DFT results

a-InGaZnO (In:Ga:Zn = 4:1:1), O atom (bonded to 3 In; 2.71 Å from the defect) at interstitial H (charge -1; as H on metal; nearest metals Ga at 1.6 Å, In at 2.8 Å, In at 3.1 Å, In at 3.3 Å and Ga at 3.3 Å) by DFT (r2SCAN) (remark: not checked against measurements; a learned potential made the glass; usually not the lowest form at this charge; without the cell's charged background, about 0.2 eV higher per unit of positive charge; with the core hole its sign may differ) -> O 1s binding energy shift without final-state effects, relative to the O average in the defect-free film -0.60 eV, defect-induced initial-state shift in the O 1s binding energy of the same atom -0.09 eV
clean (111) surface of Al, reaction SiH3* → SiH2* + H* (further dissociation; following SiH4 → SiH3* + H*; the grafted Si is bonded to one Al of the surface), lateral cell area of 1.10 nm² by rev-vdW-DF2//r2SCAN+rVV10 (remark: not checked against measurements) -> best-site reaction energy to the product, among the sites sampled 0.49 eV
2H-AlN, pair made of Hf replacing Al and Hf replacing Al (HfAl–HfAl), charge 0, spin 1, about Cs symmetry, nucleus: Hf with 5 N at 2.05 to 2.90 Å, part of the defect and with the most spin, mean of 2 alike by r2SCAN on HSE06 geometries (remark: the ground state is unsure) -> net spin within the atom's Voronoi cell 0.543 electrons
monoclinic HfO$_2$ (P2$_1$/c, monoclinic), pair made of Ti replacing Hf and S replacing O (TiHf–SO), charge -2, spin 1, on the O site with 3 Hf at a mean 2.08 Å, about C1 symmetry, nucleus: S with 1 Ti at 2.33 Å and 3 Hf at 2.36 to 3.07 Å, part of the defect, 2.33 Å from the atom with the most spin by r2SCAN on HSE06 geometries (remark: the isotropic part lacks core polarization) -> isotropic ³³S hyperfine constant -5.35 MHz, b(³³S) [A∥ = a + 2b] 0.26 MHz
alpha-quartz GeO$_2$ (P3$_1$21, trigonal), Mg replacing Ge (MgGe), charge -1, spin 1/2, about C2 symmetry, nucleus: Ge with 4 O at 1.74 to 1.75 Å, 3.74 Å from the atom with the most spin, mean of 2 alike by PBEsol on HSE06 geometries (remark: the isotropic part lacks core polarization) -> ⁷³Ge isotropic HF parameter a 0.63 MHz, ⁷³Ge axial hyperfine parameter b (defined by A∥ = a + 2b) -0.04 MHz
oxidation of the Ga–P bond in the GaP cluster model Ga(OH)$_2$(H$_2$O)-PH$_2$ by Cl$_2$ in aqueous solution, stepwise oxidation mechanism, 3 additional explicit waters, etchant concentration 1 mol/L by r2SCAN-D4/SMD//B3LYP-D4 (remark: this method missed its lab check; no saddle was found, so a constrained structure stands in for it; includes the metal's uptake of water; the metal may hold too few waters) -> relative free energy of transition state 1 from the separated reactants, P–Cl bond making and Cl–Cl bond breaking, 25 °C 2.9 kJ mol⁻¹
a-InGaZnO (In:Ga:Zn = 2:1:3), Zn atom (neighbours O at 1.93, 2.02 and 2.05 Å; H at 1.59 Å; nearest metal In at 2.82 Å; 1.59 Å from the defect) at an O vacancy holding two H (charge 0; as two H on metals; the missing O was bonded to 1 Ga and 3 Zn; nearest metals Zn at 1.9 Å, Zn at 2.0 Å, Zn at 2.5 Å, Ga at 3.2 Å and Zn at 3.3 Å) by HSE06 ΔSCF on r2SCAN geometries (remark: not checked against measurements; a learned potential made the glass) -> Zn 2p BE shift vs. mean Zn BE of the defect-free film -0.05 eV
the reaction Ir(C2H4)2(Cp)* + H* → Ir(C2H4)2* + CpH* on Ir(211) precovered with 5.5 H per nm², 1.82 nm² cell by RPBE//rev-vdW-DF2 (remark: the clean surface was searched harder than the layer; an earlier saddle may be higher; the clean surface's cell may differ in width; the clean surface's value is doubtful) -> difference in gas-referenced transition-state energy between the covered and clean surfaces (covered − clean) 1.43 eV
the reaction Al(acac)(CH3)* → Al(CH3)* + acac* on Mo(111), acac: acetylacetonate by r2SCAN+rVV10//rev-vdW-DF2 (remark: this method puts whole depositions too far uphill) -> ΔE$_r$ (each adsorbed species calculated separately) 0.22 eV
AlH2(iPr-amd) adsorbed on Al-terminated θ-CuAl2(001), iPr-amd: N,N'-diisopropylacetamidinate by r2SCAN+rVV10//rev-vdW-DF2 (remark: the same calculation in rev-vdW-DF2 missed its lab check on binding energies) -> adsorption Gibbs free energy ΔG$_{ads}$(T, p) at T = 300 °C and p = 10 Pa, harmonic approximation -0.19 eV, adsorption Gibbs free energy ΔG$_{ads}$(T, p) at T = 400 °C and p = 10 Pa, harmonic approximation 0.16 eV
amorphous indium-zinc oxide (1:2 In:Zn), Zn atom (neighbours O at 1.93, 1.94 and 1.95 Å; H at 1.65 Å; nearest metal In at 2.91 Å; 1.65 Å from the defect) at an O vacancy holding two H (charge +2; as one H on metal and a hydroxyl; the missing O was bonded to 2 In and 1 Zn; nearest metals Zn at 1.9 Å, In at 2.0 Å, In at 2.0 Å, In at 3.2 Å and Zn at 3.9 Å) by r2SCAN ΔSCF (remark: not checked against measurements; a learned potential made the glass; without the cell's charged background, about 0.2 eV higher per unit of positive charge) -> Zn 2p BE shift vs. mean Zn BE of the defect-free film 0.36 eV
interstitial oxygen near the interface between amorphous Al$_2$O$_3$ and the underlying amorphous SiO$_2$, on the a-Al$_2$O$_3$ side, 0.9 Å from interface 2, bonds to Al: 4 at charge +2, 4 at charge -2 by TASK (remark: one site in one model; the defect moves or rebonds away from this site; not converged with the cell's size; an unsure charge correction; the same calculation in HSE06 missed its lab check) -> effective U for charge state +1 0.30 eV
β-Si$_3$N$_4$(0001) surface with 6.0 NH$_2$/nm² and 6.0 NH/nm², reaction N-SiH2(NEt2)* + NH2 → N-SiH2(NEtCHMe)* + NH3 (hydrogen abstraction by a radical; following N-H* + SiH2(NEt2)2 → N-SiH2(NEt2)* + HNEt2; the grafted Si is bonded to one NH of the surface), lateral cell size 1.50 nm² by r2SCAN+rVV10 -> highest occupied orbital energy E$_{HOMO}$ of the unreacted slab (vacuum level at zero) -4.36 eV, position of the initial slab's lowest empty electronic state relative to E$_{vac}$ -0.57 eV, change in outward electric dipole moment per cell on forming the activated complex from the unreacted surface -0.26 e Å
Si$_3$H$_8$* → SiH$_3$SiH$_2$* + SiH$_3$* on Si-terminated TaSi$_2$(10$\bar{1}$2) with 3.9 N(CH$_3$)$_2$ nm⁻² preadsorbed, lateral cell area: 1.53 nm² by optB88-vdW//rev-vdW-DF2 (remark: not checked against measurements; an adsorbed state may be short-lived; it may split as it lands; the surface itself rearranges; the layer rearranges into a higher form than its reference, and a lower one may exist) -> ΔE$_r$ (each adsorbed species calculated separately) -0.56 eV
calcium-doped tetragonal Hf$_{0.5}$Zr$_{0.5}$O$_2$ (space group P42/nmc) with Ca on 6.25% of its cation sites and compensating vacancies on 3.12% of its O sites, polar-phase (111) in-plane lattice, ε$_∥$ = 0%, this phase in its lowest-energy epitaxial orientation, single quasirandom Hf$_{15}$Zr$_{15}$Ca$_2$O$_{62}$ supercell by r2SCAN+rVV10 (remark: this method missed its lab check; the tetragonal cell is distorted, and is tetragonal only on average) -> ΔE relative to the polar Pca2_1 film -15.5 meV per formula unit
amorphous gallium-zinc oxide (2:1 Ga:Zn), Ga atom (bonded to 4 O; 3.74 Å from the defect) at an O vacancy with one H 2.5 Å away (charge -1; as H on metal; the missing O was bonded to 2 Ga and 2 Zn; the metals nearest to the vacant site are Zn at 1.6 Å, Ga at 2.1 Å, Ga at 2.2 Å, Zn at 2.4 Å and Ga at 3.6 Å) by HSE06 on r2SCAN geometries (remark: such values missed their lab check; a learned potential made the glass; metals trap two of the electrons; the sign means little, as η is near 1) -> C_Q(⁷¹Ga) 14.5 MHz
adsorbed Mo(PF$_3$)$_6$ splitting into adsorbed Mo(PF$_3$)$_5$ and PF$_3$ on tetragonal MoSi$_2$(110) with Mo/Si termination by r2SCAN+rVV10//rev-vdW-DF2 (remark: this method puts whole depositions too far uphill) -> ΔE$_r$ (each adsorbed species calculated separately) -1.57 eV
α-cristobalite SiO$_2$(101) surface with 4.9 single silanol groups per nm², V atom (in Cl2HOV; bonded to O and 2 Cl, and to O of the surface) of the adsorbed product of the step O-VCl3* + H2O → O-VCl2(OH)* + HCl (earlier: VCl4 binds at O-H and loses Cl as HCl), coverage 0.61 × 10¹⁴ cm⁻² by r2SCAN+rVV10 (remark: the product may have lower forms) -> internuclear distance of the vanadium-oxygen bond 1.72 Å, minimum V–Cl bond length 2.16 Å, V-Cl bond length (max) 2.22 Å, V–O bond length to the surface 1.76 Å, vertical position with respect to the top non-H surface atom prior to adsorption 1.2 Å
HNMe2 adsorbed on GaAs(110), with one OH on each top Ga and one H on each top As, coverage 0.74 per nm², reacted: C2H8N (with H from the surface, unbound) by ωB97M-V//r2SCAN+rVV10 (remark: not checked against measurements; the surface is metastable, as it has a lower form; other products may be lower) -> E$_{ads}$ for reactive adsorption from the gas phase (negative if exothermic) -1.59 eV
Ge (Fd$\bar{3}$m, cubic), interstitial He at the 30° Shockley partial, Burgers vector 1/6⟨112⟩, line along ⟨110⟩, glide plane (111), core structure: glide set, with its core atoms paired along the line, one defect per 16.1 Å of line by DFT (r2SCAN) -> distance between helium and its closest atom in the bulk, charge 0 2.51 Å, Löwdin atomic charge on He in the bulk (q = 0) 0.05 e, bulk defect relaxation volume (q = 0) 4.7 Å³
diamond cubic Si, pair made of a Li interstitial and a substitutional Au atom (Li$_{i}$–Au$_{Si}$), charge 0, spin 1, about C3v symmetry, nucleus: Au with 4 Si at 2.36 to 2.45 Å and 1 Li at 2.48 Å, part of the defect and with the most spin by hybrid DFT (HSE06) (remark: transition-metal guests' couplings missed their lab check; the ground state is unsure; the orbital term is left out, and may be large) -> ¹⁹⁷Au principal hyperfine coupling constant of smallest magnitude -24.1 MHz, middle-magnitude ¹⁹⁷Au hyperfine A-tensor eigenvalue -24.1 MHz, A(¹⁹⁷Au) principal value (largest in magnitude) -49.5 MHz, core-polarization contribution to the isotropic ¹⁹⁷Au hyperfine coupling -7.05 MHz
one magnesium atom incorporated substitutionally on the silicon sublattice of TiSi$_2$ (C54 phase) 0.5 Å below the Si/Ti-terminated (131) surface, lattice constants ordered a < b < c by rev-vdW-DF2 (remark: this method missed its lab check on pure metals) -> substitutional energy of Mg at the Si site (μ_Mg and μ_Si from the pure solids) 0.42 eV, E$_{segr}$ from a like site at 4.6 Å depth to this site (negative if exothermic) -1.10 eV
Pd in place of one Co atom 4.3 Å below the Co/Si-terminated CoSi(100) surface by rev-vdW-DF2 (remark: this method missed its lab check on pure metals; the clean slab may be magnetic) -> formation energy of substitutional Pd on the Co site, referenced to solid Pd and ferromagnetic solid Co 0.72 eV
Ru(10-10) with 6.5 Cl per nm² on its terrace, etch step *RuO2 + *Cl → RuO2Cl(g) (the Ru is an adatom, and takes Cl from the terrace), 0.92 nm² cell by r2SCAN+rVV10 (remark: its electronic state is in doubt; r2SCAN+rVV10's magnetism here may be an artefact; the open-shell product is less sure) -> ZPE correction to the reaction energy with products fully separated -0.05 eV
cleavage of the Si–Si bond in the Si cluster model SiH(SiH$_3$)$_2$-SiH$_3$ by HF in water, extra explicit waters: 4, etchant: 1 M, mechanism: direct (no adduct), path: alternative to the lowest found by PBE0-D3(BJ)/SMD//B3LYP-D4 (remark: this method missed its lab check) -> Gibbs energy of activation at 25 °C taken as the largest increase from the reactants or any preceding minimum 131.0 kJ mol⁻¹
bare β-Ga2O3(010), surface Ga atom (bonded to 3 O, and to 2 F of the adsorbate; 0.1 Å above the adsorbate-free surface's top heavy atom) beside reacted MoF6 (split into F4Mo (on Ga and O) and 2 × F (on Ga)), coverage 0.73 per nm² by r2SCAN ΔSCF on r2SCAN+rVV10 geometries (remark: its lab check passed, but had no case like this; the surface is metastable, as it has a lower form; its calibration, in a metal, may not carry over; other products may be lower) -> Ga 2p3/2 binding energy (referenced to the vacuum level of the adsorbate-free surface, calibrated to one measured line) 1124.08 eV
CoSi$_2$ (Fm$\bar{3}$m, cubic), added Ar atom, kick-out configuration on an Co site by DFT (r2SCAN) (remark: not checked against measurements; may not be converged with the cell's size; probably only metastable against splitting into two defects) -> formation energy relative to the most stable Ar site in the extreme Co-rich limit, where a native defect has zero formation energy 0.24 eV, formation energy relative to the most stable Ar site in the extreme Si-rich limit, where a native defect has zero formation energy 1.18 eV, formation energy relative to the most stable Ar site, at the midpoint of the chemical potential range 0.71 eV
alpha-GaN, pair made of a Ga vacancy defect and Sc replacing Ga (VGa–ScGa), charge -1, spin 1, about Cs symmetry, nucleus: N with 3 Ga at 1.92 to 1.93 Å, with the most spin, mean of 2 alike by hybrid DFT (HSE06) -> ¹⁴N A-tensor eigenvalue of smallest magnitude -0.46 MHz, intermediate-magnitude principal value of the ¹⁴N hyperfine tensor -0.62 MHz, largest-magnitude principal value of the ¹⁴N hyperfine tensor 57.2 MHz, core contribution to A$_{iso}$(¹⁴N) -19.6 MHz
a-InGaZnO (In:Ga:Zn = 2:3:1), O atom (bonded to 2 In and 1 Ga; 3.10 Å from the defect) at an O vacancy holding two H (charge 0; as two H on metals; the missing O was bonded to 2 In and 1 Ga; nearest metals Ga at 1.8 Å, In at 2.1 Å, In at 2.5 Å, Ga at 3.0 Å and Zn at 3.0 Å) by LAK on r2SCAN geometries (remark: such values missed their lab check; a learned potential made the glass) -> ¹⁷O C_Q 5.34 MHz
YAl$_3$N$_4$ (Cm, monoclinic), Se replacing N (SeN), ordered-alloy cell, site 2a, Al coordination number 4, mean interatomic distance to these Al atoms 2.02 Å by DD-RSH-CAM (remark: a less sure level; may be too shallow; this method missed its lab check) -> (+/0) defect level above the top of the valence band 3.91 eV, (+/0) defect level below the bottom of the conduction band 0.35 eV
reaction (Cp)* → CHCHCHCHCH* on Al/Ru-terminated RuAl(110) by rev-vdW-DF2 -> C–C distance at the transition state (breaking bond) 2.30 Å, modulus of the imaginary harmonic frequency of the transition structure on a rigid slab 204 cm-1, net Bader charge of the adsorbate at the transition state -1.47 e, zero-point energy correction to the forward activation energy -0.13 eV
cubic Y2O3 (Ia-3), vacancy of O next to a vacancy of Y, charge 0, spin 1/2, on the Y site with 6 O at a mean 2.28 Å, about C1 symmetry, nucleus: O with 3 Y at 2.18 to 2.21 Å, 3.18 Å from the atom with the most spin by hybrid DFT (HSE06) (remark: this charge is never the stable one) -> integrated p spin density inside the atomic PAW sphere 0.023 electrons